Simulation summary

Au1 Cs3 Rb2 Sb2 [R3̄m] was studied in GW (G₀W₀@PBEsol), where its calculated band gap equals 1.66 eV.